Calculations on Sc4Zn [C2/m, monoclinic] (wavelength: 633, thickness: 10) with PBEsol, from the optical spectrum yield a free-carrier plasma frequency ωp of 2.28 eV. With perturbation theory (r²SCAN), we obtain for WTeSe [P-3m1, trigonal] an ε_inf specified in the AMSET settings of 12.8.